First-principles data

Zn in place of one Al atom 4.3 Å below the Al/Rh-terminated RhAl(110) surface by r2SCAN+rVV10 on rescaled rev-vdW-DF2 geometries (remark: the same calculation in rev-vdW-DF2 missed its lab check on pure metals) -> formation energy of substitutional Zn on the Al site (referenced to the elemental solids) 1.13 eV
pair of neutral Tc and Rh atoms in vacuum, lowest electronic state found, relative to the separate atoms by scalar-relativistic Hartree-Fock (remark: not checked against measurements) -> interatomic potential energy U(r) at r = 0.3 Å 11353.6 eV, interatomic potential energy U(r) at r = 0.35 Å 7808.8 eV, interatomic potential energy U(r) at r = 0.4 Å 5404.3 eV, interatomic potential energy U(r) at r = 0.45 Å 3817.6 eV, interatomic potential energy U(r) at r = 0.5 Å 2789.1 eV, interatomic potential energy U(r) at r = 0.6 Å 1591.5 eV
decomposition OSiO* → SiO* + O* over Al-terminated γ-TiAl(110) by r2SCAN+rVV10//rev-vdW-DF2 (remark: the same calculation in rev-vdW-DF2 missed its lab check; the slab's lower magnetic state isn't used) -> Ea from the adsorbed reactant 0.36 eV
the gas-phase dissociative electron attachment e⁻ + AsH(tBu) → As(tBu)⁻ + H by CCSD(T)//ωB97X-D3(BJ) (remark: not checked against measurements) -> 0 K thermochemical threshold energy 1.96 eV
the aqueous half-reaction [Ir(OH)5(H2O)]⁻ + e⁻ ⇌ [Ir(OH)5(H2O)]²⁻ by r2SCAN-D4/SMD//B3LYP-D4 with no outer waters and a literature proton hydration energy (remark: the same calculation in ωB97M-V/SMD missed its lab check; the method's mean absolute error on like measurements is 0.26 V) -> standard reduction potential vs. SHE -1.06 V
gaseous ZrCl4(C2H4), name: tetrachloro(ethylene)zirconium by ωB97M-V//ωB97X-D3(BJ) -> carbon 2p content of the orbital containing the added electron in the relaxed negative ion 51 %, zirconium 4d content of the orbital containing the added electron in the relaxed negative ion 29 %, chlorine 3p content of the orbital containing the added electron in the relaxed negative ion 12 %, excess-electron MO fraction outside the free atoms' occupied AO shells (optimized anion) 5 %, root-mean-square orbital radius r_rms of the excess electron (relaxed anion) 2.0 angstrom
one Li atom inserted into a silicon-rich a-SiN:H network containing 13% hydrogen, Fermi level at mid-gap by r2SCAN+rVV10 on r2SCAN geometries (remark: not checked against measurements; the glass is a bond-switching model) -> thermodynamically stable charge state 1 e
cubic boron arsenide (F-43m), zinc dopant on a boron site, charge -1 by r2SCAN meta-GGA -> mean Bader charge on 4 As atoms at 2.3 Å from the defect centre -0.28 e, mean Bader charge on 11 B atoms at 3.4 Å from the defect centre 0.18 e
bond scission of adsorbed CH₃NH₂ that gives CH₂NH₂* and H* on tungsten (110) by RPBE//rev-vdW-DF2 -> Ea from the adsorbed reactant 0.89 eV, apparent activation barrier, referenced to the gas-phase reactant 0.13 eV
N on O's site in amorphous In-Zn oxide (In:Zn = 5:1), at an O site originally bonded to In at 2.09 Å, In at 2.10 Å, In at 2.16 Å by r2SCAN meta-GGA (remark: a learned potential made the glass; not checked against measurements, and a related check on crystals missed; a single hole may be bound too weakly; one site in one model; may include the glass's own relaxation) -> (+/0) defect level below the bottom of the conduction band -0.22 eV, (0/−) defect level below the bottom of the conduction band 0.37 eV, (+/0) defect level above the top of the valence band 1.12 eV, (0/−) defect level above the top of the valence band 0.52 eV
Si(100)-(2×1), with one F on each dimer atom, etch step (*Si)2CF2 + HF(g) → (*Si)CHF2 + *SiF (HF breaking the C-Si back bond; once the site has reacted with 1 F2; C in place of the reacting Si atom), 1.18 nm² cell by r2SCAN+rVV10 -> product C-H bond length (new bond) 1.09 angstrom, product Si-F bond length (new bond) 1.63 angstrom
gaseous Ta(NtBu)⁺, singlet, cation of: (tert-butylimido)tantalum by ωB97X-D3(BJ) (remark: a ground state's spin is unsure) -> ZPE correction 3.464 eV
gas-phase reaction Si(CH3)3(N(CH3)2) + Si(NH2)(OSiH3)3 → Si(CH3)3(NHSi(OSiH3)3) + HN(CH3)2, second reactant: a molecular model of an amino group on oxide; surface modeled: silicon oxynitride by transition-state theory with Eckart tunneling on PW6B95-D3(BJ)//ωB97X-D3(BJ) (remark: not checked against measurements) -> common logarithm of the high-pressure limiting rate coefficient in cm³ molecule⁻¹ s⁻¹ at 100 °C -32.3, common logarithm of the high-pressure limiting rate coefficient in cm³ molecule⁻¹ s⁻¹ at 200 °C -29.3, common logarithm of the high-pressure limiting rate coefficient in cm³ molecule⁻¹ s⁻¹ at 300 °C -27.3, common logarithm of the high-pressure limiting rate coefficient in cm³ molecule⁻¹ s⁻¹ at 400 °C -25.9
interstitial chlorine in amorphous indium gallium zinc oxide (In:Ga:Zn = 2:1:2), at a site where it rests at charge -1 as a chloride ion, with Cl bonded to Zn at 2.42 Å, In at 2.62 Å, In at 2.72 Å, Zn at 2.84 Å, Fermi level at the conduction band minimum, against ½Cl2 by r2SCAN meta-GGA (remark: a learned potential made the glass; not checked against measurements; one site in one model) -> defect formation energy, q = -1 -1.00 eV
nitrogen substituting for oxygen in amorphous InGaZnO₄ with a low density of 4.75 g/cm³, at an O site originally bonded to Ga at 1.81 Å, In at 2.05 Å, In at 2.21 Å by HSE06 hybrid DFT (remark: a learned potential made the glass; not checked against measurements, and a related check on crystals missed; one site in one model; may include the glass's own relaxation) -> (+/−) defect level above the top of the valence band 1.52 eV
Mo(110) + adatom, reaction Mo(hfac)2* → Mo(hfac)2(g) at the added Mo atom (originally bonded to 4 Mo), 1.75 nm² cell by r2SCAN+rVV10 (remark: not checked against measurements; a state may be metastable; another spin state is close in energy) -> etch product desorption energy 8.53 eV